DFT results

formula	symmetry	system	method	result
BiSn$_3$Ni$_3$	Cm	-	r²SCAN	lattice constant a 12.37 angstrom; cell parameter along the b axis 4.099 angstrom; lattice parameter c 5.278 angstrom; mass density 9.484 g/cm3; mean nearest-neighbour (NN) spacing 2.607 angstrom; angle between the a and c axes of the conventional cell 104.0 deg
Ti$_2$ZrHfN$_4$	Pmmm	-	r²SCAN	lattice constant a 3.128 angstrom; cell parameter along the b axis 4.411 angstrom; lattice parameter c 6.262 angstrom
tungsten disulfide (WS$_2$)	-	nanosheet	GGA-PBE	lattice constant a 3.186 angstrom; vertical height h between the lowest and highest atoms 3.145 angstrom
phenacite-type germanium nitride	-	O at the N position (site 1 of 2), dopant: O, 6.25%	GGA-PBEsol	lattice constant a 8.096 angstrom; lattice parameter c 3.109 angstrom; average bond length at the dopant site (3 nearest neighbors) 1.917 angstrom; change in cell volume per atom 1.721 %
Ga3As2Sb	P3m1	Sn substituting for Ga (site 1 of 6), 5.56% Sn	r²SCAN	lattice constant a 4.167 angstrom; lattice parameter c 20.21 angstrom; average bond length at the dopant site (4 nearest neighbors) 2.725 angstrom; change in cell volume per atom 2.170 %
manganese titanate (MnTiO$_3$)	R3c	vanadium at the Ti position, site fraction 1/8	GGA-PBEsol	lattice constant a 5.091 angstrom; lattice parameter c 13.79 angstrom; average bond length at the dopant site (6 nearest neighbors) 1.970 angstrom; change in cell volume per atom -0.716 %
Sn$_3$Ge$_3$N$_8$	R$\bar{3}$m	-	GGA-PBEsol	lattice constant a 6.121 angstrom; lattice parameter c 14.97 angstrom
PdPtSi$_2$	P4mm	Ge at the Si position (next to 4 Pd and 2 Pt), site fraction 1/16	GGA-PBE	lattice constant a 3.431 angstrom; lattice parameter c 5.009 angstrom; average bond length at the dopant site (6 nearest neighbors) 2.597 angstrom; change in cell volume per atom 0.706 %